orthorhombic Zr5C4N [Immm], (001) surface plane, 16.4 Å thick film
functional: PET-OMat-S (machine-learned potential)
surface energy: 3.05 J m-2

Cr4Ru [I4/m], (100) surface, 12.8 Å film
functional: DFT (PBEsol)
surface energy: 3.29 J m-2

SrRhIrGe2 [I-4m2], neutral Ge-on-Rh antisite, 25-atom cell, from the pure elements
functional: rSCAN
remark: doubtful: it includes the strain energy of another functional's geometry
E_f: 2.81 eV

rhombohedral V3Cr4 [R3m], (11-20) surface plane, 8.1 Å thick film
functional: HISS
remark: doubtful: it includes the strain energy of another functional's geometry
surface energy: 3.48 J m-2

tetragonal Hf3RhCo2 [P4/mmm], Vac_Co (q = 0) defect, 24-atom cell, chemical potentials of the pure elements
functional: PET-OMat-S (machine-learned potential)
E_f: 1.39 eV

tetragonal Sc4Ru3Si [P4/mmm]
functional: SevenNet-l3i5 (machine-learned potential)
mean atomic volume: 16.8 Å^3/atom

Au2Cu3 [R-3m], (0001) surface, 14.3 Å film
functional: HSE12
remark: doubtful: it includes the strain energy of another functional's geometry
surface energy: 1.18 J m-2
lab value: Cu0.6Au0.4 (alloy): mean surface energy 0.93 J/m² (1123 K)

tetragonal Fr2AsOF5 [I4mm]
functional: DFT-LDA
remark: doubtful: it includes the strain energy of another functional's geometry
E_f: -2.53 eV/atom

trigonal Al4N2PAs [P3m1], Si_As defect, 1 in every 4 substituted
functional: OFR2
density of states within about 0.4 eV of the Fermi energy: 0.080 states/eV per atom

tetragonal HfAg4Zn5 [P4/mmm], (110) surface plane, 4.3 Å thick film
functional: DFT (PBEsol)
surface energy: 1.16 J m-2

rhombohedral ordered In0.8Al0.2N [R3m], O_N defect (site 5 of 5), 1 in every 15 substituted
functional: WC
computed energy separation between the highest filled and lowest empty states: 0.000 eV

orthorhombic SnGeTe3 [Ima2], (010) surface plane, 18.9 Å thick film
functional: r2SCAN meta-GGA
remark: doubtful
density of states within about 0.2 eV of the Fermi energy: 0.184 states/eV per atom

imiterite (Ag2HgS2), (010) surface plane, 11.8 Å thick film
functional: PBEsol+D3(BJ)
remark: doubtful: it includes the strain energy of another functional's geometry
surface energy: 0.92 J m-2

GeSbTe3, Pb_Sb defect in a sheet, 1 in every 8 substituted
functional: HSE06 hybrid DFT
remark: doubtful: it includes the strain energy of another functional's geometry
substitutional energy: 0.01 eV

V4Rh5, (100) thin film, around 8 Å thick, {110} surface in the parent cubic setting, substitutional Ir on the outermost Rh sites
functional: HSE12
E_vac − EF: 4.53 eV

monoclinic Ca3Pt7Zn2 [C2/m], Vac_Pt (q = 0) defect (7-fold site), 36-atom cell, chemical potentials of the pure elements
functional: SG4
remark: doubtful: it includes the strain energy of another functional's geometry
E_f: 2.11 eV

orthorhombic Ti2Cu3Al [Cmmm], (100) surface plane, 6.2 Å thick film
functional: r2SCAN meta-GGA
density of states within about 0.2 eV of the Fermi energy: 0.659 states/eV per atom
spin polarization near the Fermi level: 23.11 %
largest local spin magnetic moment μ_spin: 0.828 μ_B

monoclinic Au3Sn2Sb2 [C2/m]
functional: DFT (PBEsol)
remark: without LO-TO splitting
top zone-centre optical mode: 152 cm⁻¹

MgAl2O4 spinel [Fd-3m], Ge substituting for Al, 1 in 16
functional: DFT (PBEsol)
M_tot per cell: 0.934 μ_B
largest local spin magnetic moment μ_spin: 0.253 μ_B

tetragonal MgSc6In [P4/mmm], Ta_Sc defect (next to 2 In, 2 Mg and 8 Sc), 1 in every 24 substituted
functional: HSEsol
density of states within about 0.4 eV of the Fermi energy: 0.973 states/eV per atom

Sr3Fe3Si2SbO14 [P321], Zn substituting for Fe, 1 in 6
functional: DFT (PBEsol)
remark: not the ground state
M_tot per cell: 24 μ_B
largest local spin magnetic moment μ_spin: 3.720 μ_B

trigonal Rb2MgFeH6 [P-3m1], (11-20) surface plane, 11.9 Å thick film
functional: HSE12s
VBM depth below vacuum: 4.45 eV

AgInS2 [Pmn21], P substituting for S (next to 1 Ag and 3 In), 1 in 16
functional: DFT (PBEsol)
density of states within about 0.4 eV of the Fermi energy: 0.161 states/eV per atom

orthorhombic TiNbW4N6 [Pmm2], C_N defect (site 1 of 4), 1 in every 12 substituted
functional: DFT (PBEsol)
density of states within about 0.4 eV of the Fermi energy: 0.379 states/eV per atom